DFT results

Within PBEsol, an ultrathin sheet of S2Zr is found to have a lowest zone-centre optic mode frequency (negative when imaginary) of 156.8 cm⁻¹.